## InGaZnO₄ (amorphous, low density, 4.75 g/cm³), Ga atom (bonded to 4 O at 1.81 to 1.94 Å) (the higher in coupling of 2 such), defect-free, quenched sample 1
DFT (r2SCAN) results
remark: such values missed their lab check; a learned potential made the glass
quadrupole coupling C_Q of ⁷¹Ga: 24.8 MHz
field-gradient asymmetry η: 0.57